Computed values

| Formula | Symmetry | Method | Young's modulus [GPa] |
|---|---|---|---|
| AgAuHgP₂ | Cmcm, No. 63 | r2SCAN+rVV10 | 57.6 |